## fluorinated monoclinic HfO2(001) (7.6 bridging fluorine atoms per square nanometre), modified by replacement of O with 2 fluorine atoms, 5.7 per square nanometre, recoil ejection of F from the surface, F knocked outward at 0° to the surface normal, starting 2.37 Å below the highest atom, 3 F-Hf bonds to the substrate, 1.06 nm² supercell at 0 K
RPBE on r²SCAN geometries results
remark: not checked against measurements
ΔE for removal of neutral F to infinity (all atoms frozen): 6.57 eV

## theta-Al2O3 [C2/m], Cl migration by the vacancy mechanism, path: the lowest for long-range travel along one line, on O's site, paired with a vacancy of O, charge +1
DD-r²SCAN results
remark: a rival form or path lies close; not checked against measurements
volume of migration, defined as +∂Em/∂p: 1.4 Å3
rate of change of the diffusion barrier with equibiaxial tensile strain in the (001) plane: 1 meV/%
change in migration barrier per unit tensile strain, uniaxial stress along [100]: 139 meV/%

## zinc blende Zn0.67Mg0.33O with Zr on 2.08% of the cation sites and compensating vacancies on 2.08% of the cation sites, stress-free, one quasi-random Zn30Mg16ZrO48 cell
r²SCAN+rVV10 results
remark: not checked against measurements
lattice parameter a: 4.555 Å

## O-vacancy defect in a-InGaZnO4 cooled at 3 K ps⁻¹, number of atoms: 168, sample index: 1
HISS + transition-state theory with r²SCAN prefactors results
remark: a learned potential made the glass; not checked against measurements
activation energy of the defect's diffusivity at charge +2, 100 to 400 °C: 1.51 eV
log10 of the diffusion prefactor in cm²/s (charge +2, 100 to 400 °C): -1.3

## gaseous MgCpH, name: (cyclopentadienyl)hydridomagnesium
binary-encounter-Bethe (BEB) theory on G0W0 levels//ωB97X-D3(BJ) results
remark: not checked against measurements
total electron-impact ionization cross section Q_ion(10 eV): 0.329 Å²
total electron-impact ionization cross section Q_ion(12 eV): 1.48 Å²
total electron-impact ionization cross section Q_ion(15 eV): 3.39 Å²
total electron-impact ionization cross section Q_ion(20 eV): 6.76 Å²
total electron-impact ionization cross section Q_ion(30 eV): 11.3 Å²
total electron-impact ionization cross section Q_ion(50 eV): 14.6 Å²

## a-Si3N4 with F and NH after structural rearrangement, one impact of a neutral 50 eV Ar atom, 30° off-normal incidence, trajectory 1.59 Å from H 1.0 Å beneath the top and 1.66 Å from N 1.8 Å beneath the top, 0 K substrate, depths referenced to the uppermost host atom, positive downward, negative above it
r²SCAN molecular dynamics results
remark: one trajectory, not a mean; a learned potential made the glass
projectile kinetic energy Ek at time 0.8 fs: 50.03 eV
projectile kinetic energy Ek at time 5 fs: 49.99 eV
projectile kinetic energy Ek at time 9.2 fs: 49.50 eV
projectile kinetic energy Ek at time 13.4 fs: 47.56 eV
projectile kinetic energy Ek at time 17.8 fs: 43.56 eV
projectile kinetic energy Ek at time 22.4 fs: 37.79 eV

## gas-phase ligand-exchange reaction WH2(O)Cl2 + SiH4 → WH3(O)Cl + SiH3Cl
ωB97M-V//ωB97X-D3(BJ) (ωB97X-V for some structures) results
κ_Eckart (highest TS, 100 °C): 1.1
κ_Eckart (highest TS, 200 °C): 1
κ_Eckart (highest TS, 300 °C): 1
κ_Eckart (highest TS, 400 °C): 1

## Cu [Fm-3m], cleavage through a sheet of Ru on Cu sites in the (111) plane, 9.04 Ru per nm² or 1 per 2 primitive cells of the plane, neutral cell, cut between atomic planes 2.06 Å apart
PBEsol on rescaled r²SCAN geometries results
remark: the same calculation in r2SCAN missed its lab check
change in relaxed work of separation per Ru atom (bulk-to-surface segregation energy, negative if embrittling): 0.26 eV
relaxed (W_sep − W_sep,pure)/W_sep,pure: 11.6 %

## CH3OH on Rh(100)
optB88-vdW//rev-vdW-DF2 results
remark: the same calculation in rev-vdW-DF2 missed its lab check
adsorption energy (negative values indicate binding): -0.71 eV
formation energy w.r.t. CH4(g) + H2O(g) + H2(g): 0.44 eV

## single Si adatom on α-quartz SiO2(0001) with 9.7 geminal silanols per nm²
r²SCAN+rVV10 results
remark: not checked against measurements
adsorption energy from the free atom, in one structure with a surface group's bond to H opened: -3.617 eV

## wurtzite GaN [P6_3mc, No. 186], Fe substitutional on Ga adjacent to a P substitutional on N, charge -1, spin 2, about Cs symmetry, nucleus: Fe with 3 N at 1.99 to 2.07 Å and 1 P at 2.25 Å, part of the defect and with the most spin
HSE06 results
spin density integrated over the atom's Voronoi cell: 3.539 electrons
net s-electron spin within the atom's projector augmented-wave sphere: 0.024 electrons
p-orbital spin population in the atom's PAW sphere: 0.066 electrons
integrated d spin density inside the atomic PAW sphere: 3.355 electrons

## an adatom of Nb on free-standing monolayer 2H-WSe2
r²SCAN+rVV10 + SOC results
remark: the same atoms are lower as another defect; such values missed their lab check
(1−/0) CTL above the VBM: 1.39 eV
(1−/0) CTL below the CBM: 0.02 eV
CTL (0/-1) w.r.t. vacuum: -3.70 eV

## hydroxylated β-Ga2O3(010), with 5.8 terminal OH and 5.8 bridging OH per nm², recoil ejection of H from the surface, H knocked outward at 0° to the surface normal, no atom higher, 1 H-O bond to the substrate, 1.37 nm² supercell at 0 K
r2SCAN results
H–O distance (bond to the surface, before recoil): 0.96 Å
Bader charge on the kicked H atom before the kick: 0.64 e
pre-recoil average Bader net charge of the oxygen atoms bonded to it: -1.32 e

## the aqueous cleavage of the Si-O bond of Si(OH)3-OH by water (helped by NH3), 3 further explicit waters, etchant at 1 mol/L, associative path
ωB97M-V/SMD//B3LYP-D4 results
remark: this method missed its lab check; in ωB97M-V/SMD it lies below a neighboring minimum, so is no barrier from that side
Gibbs energy ΔG of transition state 2 (transfer of hydrogen) relative to the infinitely separated reactants at 25 °C: 51.7 kJ mol⁻¹
Gibbs energy ΔG of transition state 3 (hydrogen transfer step) with respect to infinitely separated reactants at 25 °C: 52.1 kJ mol⁻¹

## unsupported 6-cation-layer (111) slab cleaved from ferroelectric o-ZrO2 (Pca21), polar c axis, 1×2 cell, 2 OH⁻ on the P+ face and 2 H⁺ on the P− face, 2 Al_Zr + 1 V_O per 92 Å² cell, Al in the outermost cation layer of the P− face
LDA on r²SCAN+rVV10 geometries results
remark: the same calculation in r2SCAN+rVV10 missed its lab check; includes a lasting rearrangement of the host
segregation energy E_seg relative to the slab centre (negative = favourable): -1.119 eV per Al

## the reaction AlH(CH3)2* → AlH(CH3)* + CH3* on Al-terminated θ-CuAl2(001) precovered with 9.6 Cl per nm², 1.46 nm² cell
RPBE//rev-vdW-DF2 results
remark: the layer has a lower arrangement that the search missed; the barrier may be too high, as the path starts above the reactants' lowest state; the surface itself rearranges; the layer rearranges into a higher form than its reference, and a lower one may exist; may include a further rebuilding of the surface; it binds differently on the clean surface
ΔEa,app (covered − clean), with gas-phase reference states: 1.68 eV

## polar Pca2₁ phase of ZrO2 with 3.12 cat.% Zn and compensating vacancies on 1.56% of O sites, epitaxially strained to the (001) plane of the polar phase at +2% biaxial strain, in its own lowest-energy orientation, single Zr31ZnO63 SQS
r²SCAN+rVV10 results
cell volume normalised by the number of cation sites: 34.64 Å3
mean of the two in-plane normal stresses (positive in tension): 5.5 GPa

## bare cubic TaN(100), distorted, Si atom (bonded to 3 H and Si) of intact adsorbed Si2H6, coverage 0.65 per nm²
RPBE ΔSCF on r²SCAN+rVV10 geometries results
remark: its lab check passed, but had no case like this; the thin slab distorts; the surface is metastable, as it has a lower form; the slab is probably too thin, so it may be 0.4 eV off; at best metastable, as a reacted form is lower
BE(Si 2p3/2) relative to the Fermi edge with single-line experimental calibration: 100.66 eV

## BP–WSSe bilayer in AbA Ac stacking, with BP on the S face of WSSe (Se-W-S from the bottom), registry given bottom first, anions in caps, strained to a shared lattice constant a
rev-vdW-DF2 results
remark: not checked against measurements; sensitive to the choice of valence shells
relative energy with respect to AbA Ba stacking: 27.06 meV per unit cell
vertical distance between the nearest atomic planes of adjacent layers: 3.671 Å

## SiHCl2 adsorbed on Si-terminated PtSi(011) (axes b < a < c) precovered with 4.4 PF3 per nm², 1.58 nm² cell
rev-vdW-DF2 results
remark: the surface itself rearranges; the layer rearranges into a higher form than its reference, and a lower one may exist; an adsorbed state may be short-lived; the layer has a lower arrangement that the search missed; the search may have missed a lower arrangement of the layer
Bader charge on the adsorbate (net): -0.03 e
work function shift upon adsorption: 0.27 eV
highest unscaled harmonic adsorbate frequency ω_max: 2230 1/cm

## H abstraction from the dmbd ligand, Ru(dmbd)(CO)3* → Ru(CH3C(CH)C(CH2)CH3)(CO)3* + H*, on CO-covered Ru(10-15) (5.9 nm⁻²), 1.69 nm² cell, dmbd: 2,3-dimethylbutadiene
optB88-vdW//rev-vdW-DF2 results
remark: the same calculation in rev-vdW-DF2 missed its lab check on clean surfaces' barriers; any barrier to entering the layer is left out
transition-state energy relative to the gas-phase reactant: -3.52 eV

## zinc-blende GaAs, O substitutional on As adjacent to a H interstitial defect, total magnetic moment 1 μB for q = +1 and 0 μB for q = 0, metastable configuration at q = 0
HSE06 results
remark: one charge is never the lowest (negative U); it has rearranged away from the named sites
mass-weighted lattice relaxation ΔQ between the +1 and 0 charge states: 10.18 amu^½ Å
ΔR_max between charge states +1 and 0: 0.79 Å

## rutile TiO2 [P42/mnm], Ru on Ti's site, net spin 1 μB at charge +3 and 2 μB at charge +2
HISS results
remark: depends on the cell's size
mass-weighted lattice relaxation ΔQ between the +3 and +2 charge states: 2.77 amu^½ Å
ΔR_max between charge states +3 and +2: 0.12 Å

## TiSi [Pnma], Cr migration by the vacancy mechanism, on Ti's site, paired with a vacancy of Ti, axes b < c < a
optB86b-vdW on r²SCAN geometries results
remark: the same calculation in r2SCAN missed its lab check
activation energy of diffusion at a fixed vacancy concentration: 2.84 eV